the gas-phase reaction Cu(NEt2) → Cu + NEt2 by a collision-limit estimate on PBE0-D3(BJ) (remark: not checked against measurements) -> maximum possible log10 k∞ at 200 °C, k∞ in s⁻¹ -3.0, maximum possible log10 k∞ at 300 °C, k∞ in s⁻¹ 0.4, maximum possible log10 k∞ at 400 °C, k∞ in s⁻¹ 2.7